| Compound | Functional | Remark | Electron injection barrier [eV] | Hole injection barrier [eV] |
|---|---|---|---|---|
| RhSi/Si(100) metal-semiconductor junction, with interfacial H | r²SCAN with HSE06 band edges | this method failed its lab check | 0.67 | 0.45 |